orthorhombic titanium silicide TiSi2 (Fddd), vacancies created by randomly removing Si atoms, concentration 18% on the silicon sublattice, 11.9 per 100 sites overall | GGA-PBEsol (remark: the lattice partly rebuilt itself on relaxing; a cell changed shape, which a film might not allow; not fully relaxed) | shortest distance from Ti to the nearest Ti: 2.46 Å | shortest distance from Ti to the nearest Si: 2.39 Å | shortest distance from Si to the nearest Si: 2.28 Å
orthorhombic intermetallic Al2Ti (Cmmm), titanium atoms randomly occupying aluminum lattice sites, concentration 9% on the aluminum sublattice, 6.2 per 100 sites overall | GGA-PBEsol | shortest distance from Ti to the nearest Ti: 2.68 Å | shortest distance from Ti to the nearest Al: 2.69 Å | shortest distance from Al to the nearest Al: 2.69 Å